First-principles data

Rh2Ge3O9 in C2/c was studied in r2SCAN meta-GGA, where its OER overpotential equals 0.38 V, its reaction free energy of the OH* → O* step equals 1.42 eV, its Gibbs free energy of OH adsorption equals 0.50 eV and its absolute deviation of the OH* → O* reaction free energy from 1.6 eV equals 0.18 eV.